Calculated properties

Q: What does ωB97M-V/SMD//B3LYP-D4 give for the second transition state in the aqueous cleavage of the Si-N bond of Si(NHSiH3)F2-NHSiH3 (a cluster model of silicon nitride) by F⁻ with NH4⁺ (3 further explicit waters, etchant at 1 mol/L, its parts already together, associative path; at this point: H transfer)?
A: The Si-N Wiberg bond order (bond to the leaving group) is 0.59, the intrinsic atomic orbital charge on the central Si is 1.93 e and the intrinsic atomic orbital charge on the leaving N is -1.04 e.

Task: estimate the rev-vdW-DF2 result for the decomposition of adsorbed SiH3N(C(CH3)(NCH(CH3)2))(CH(CH3)2) to adsorbed SiH2N(C(CH3)(NCH(CH3)2))(CH(CH3)2) and an adsorbed hydrogen atom on the Co/Si-terminated (110) surface of CoSi2 (remark: not checked against measurements; a lower, chelated state may have been missed).
Answer: reaction energy (each species adsorbed separately) -1.43 eV

Q: What does r2SCAN+rVV10 give for tetragonal (P42/nmc) ZrO2 with La on 12.5% of the cation sites and Mo on 6.25% of the cation sites (stress-free, one quasi-random Zr26La4Mo2O64 cell) (remark: the tetragonal cell is distorted, and is tetragonal only on average)?
A: The effective coordination number of O is 3.0 and the mean bond length of O is 2.128 Å.

Task: estimate the rev-vdW-DF2 result for the band of the skeletal bend at N bonded to two C and two Ir (mixed with the skeletal bend at Ir bonded to 9 Ir and N; the 3rd highest in wavenumber of 3 such; one mode per cell) at the reacting site before the step SiMe3* → SiMe2* + Me* (earlier: SiMe3(NMe2) dissociates at its bond to NMe2) on bare iridium (111) substrate (1.0 nm² cell) (remark: not checked against measurements).
Answer: infrared intensity (per cell, field normal to the surface) 0.0 km/mol